Simulation summary

MACE-MPA-0 (machine-learned potential) run on trigonal As3AlN3P in P3m1, trigonal finished: atomic volume = 18.3 Å3/atom